Calculated properties

## monoclinic ordered Mg₀.₇₅Zn₀.₂₅O in C2/c, no. 15
PBEsol results
remark: doubtful: it includes the strain energy of another functional's geometry
energy relative to the C2/m order with 42% unlike pairs: -0.011 meV/atom